Formula; Case; Functional; Remark; C 1s core-level shift relative to C bonded to 3 H and N in gas-phase SiH(NMe2)3 [eV]
(101) surface of α-cristobalite SiO2 bearing 2.4 trimethylsiloxy and 2.4 OH groups per square nanometer; "C atom (in a molecule with no bond to the surface; bonded to 3 H and N; one of 6 alike) of intact adsorbed SiH(NMe2)3, coverage 0.61 × 10¹⁴ cm⁻²"; HSE06 ΔSCF on r²SCAN+rVV10 geometries; "not checked against measurements; one of several forms of this termination"; -0.80